First-principles data

We ran DFT-PBEsol on V3TaO8 [Cmmm, #65] (+1.6% biaxial strain in the (100) plane) and found that its longest distance from Ta to its first shell of neighbours is 2.001 Å and its strain normal to the (100) plane is -0.583 %.

We ran DFT-PBE on TaVO5 [Pmn21] (+3% biaxial strain in the (100) plane) and found that its longest distance from Ta to its first shell of neighbours is 2.291 Å and its strain normal to the (100) plane is -2.250 %.

When NbTaLi8K2O10 [P1, #1] (+0.8% biaxial strain in the (010) plane) is calculated with DFT (LDA), the longest distance from Ta to its first shell of neighbours is 2.294 Å and the strain normal to the (010) plane is -0.324 %.

We ran DFT-r2SCAN on TaPb2LaO6 [C2/m, #12] (-2.4% biaxial strain in the (001) plane) and found that its longest distance from Ta to its first shell of neighbours is 2.012 Å and its strain normal to the (001) plane is 3.096 %.